First-principles data

When orthorhombic Hf2TiZr6Ag3 intermetallic (Cmmm, orthorhombic) (-1.5% biaxial strain in the (001) plane) is calculated with PBEsol, the average DOS within approximately ±0.4 eV of the Fermi level is 0.857 states/eV per atom, the E(ε) − E(0) is 3.255 meV per atom and the mean in-plane normal stress in the tension-positive convention is -1.839 GPa. When tetragonal Nb2Ga intermetallic (I4/mmm, tetragonal) is calculated with PBEsol+SOC, the lowest q = 0 optical phonon frequency ν_opt (minus sign if imaginary) is 183.1 cm⁻¹. We ran MACE-MPA-0 (machine-learned potential) on monoclinic CaGe4O9 (C2, monoclinic) and found that its V/N is 12.6 Å³ per atom. When rhombohedral CsKNaAu3Bi2 (R3m, rhombohedral) is calculated with r2SCAN+SOC, the E_mix (ref. CsNa2Au3Bi2 and CsK2Au3Bi2, both R-3m) is 13.19 meV per atom. When orthorhombic indium niobium oxide InNbO4 (Cmmm, orthorhombic) is calculated with HSE06, the ρ is 6.124 g/cm^3, the average nearest-neighbor distance ⟨dNN⟩ is 1.995 Å, the a-axis lattice constant is 6.735 Å, the b is 6.979 Å, the c is 3.135 Å and the ⟨d⟩ from the In site to its 6 NNs is 2.156 Å. We ran SevenNet-l3i5 (machine-learned potential) on monoclinic Pd2AgAu intermetallic (P2/m, monoclinic) and found that its highest zone-center phonon frequency of the computed cell is 171.9 cm⁻¹ and its E_mix (ref. PdAg and PdAu, both R-3m) is -20.25 meV per atom. We ran LDA (VWN) on L12 TiCo3 and found that its magnetization M is 0.00 μB per atom. We ran BEEF-vdW on tetragonal cesium calcium phosphide CsCaP (P4/nmm, tetragonal) (-0.5% biaxial strain in the (001) plane) and found that its E(ε) − E(0) is 0.268 meV per atom and its mean in-plane normal stress in the tension-positive convention is -0.218 GPa. When trigonal Ga5AlP4As2 (P3m1, trigonal) is calculated with GFN1-xTB (tight binding), the compression modulus is 58 GPa. When perovskite KTaO3 (+3.6% shear strain between [001] and [110]) is calculated with PET-OMat-S (machine-learned potential), the lowest q = 0 optical phonon frequency ν_opt (minus sign if imaginary) is -56.04 cm⁻¹. When tetragonal Cs2SeF4Cl2 (I4/m, tetragonal) is calculated with AM05 (remark: doubtful), the effective mass of electrons is 2.18 mₑ. When rock-salt GaN (Fm-3m, cubic) (+3% biaxial strain in the (110) plane) is calculated with GFN1-xTB (tight binding), the E(ε) − E(0) is 11.86 meV per atom and the mean in-plane normal stress in the tension-positive convention is 5.372 GPa. When tetragonal LuTeCl (P4/nmm, tetragonal) is calculated with PBEsol, the V/N is 23.4 Å³ per atom. When rhombohedral magnesium cadmium palladium silicide MgCdPd3Si (R3m, rhombohedral) (-0.8% uniaxial strain along [1-100]) is calculated with LDA, the calculated E_gap is 0.00 eV. We ran PBEsol+SOC on TiMnTe4 (P-3m1) (at 2 GPa) and found that its magnetization M is 0.45 μB per atom. We ran r²SCAN on orthorhombic Zr2BC (Amm2, orthorhombic) and found that its calculated E_gap is 0.00 eV.